Calculated properties

compound; system; method; remark; C_Q(¹¹⁵In) [MHz]
InGaZnO4 in the amorphous phase; In atom (bonded to 6 O at 2.07 to 2.43 Å), pristine, quenched model 8; LAK on r2SCAN geometries; "such values missed their lab check, which had only other elements; a learned potential made the glass"; -290